DFT results

Q: What does r2SCAN+rVV10 give for FeScSe3 (P2_1/m, No. 11)?
A: The formation enthalpy is -1.1 eV/atom.

Q: What does r²SCAN give for Rh2WSn (Pmmn, No. 59)?
A: The formation enthalpy is -0.1 eV/atom.

Task: estimate the r2SCAN+rVV10 result for Bi2Tc2O7 (Fd-3m).
Answer: formation enthalpy -1.6 eV/atom

Task: estimate the r²SCAN result for Mg2NF (P-3m1, No. 164).
Answer: formation enthalpy -1.8 eV/atom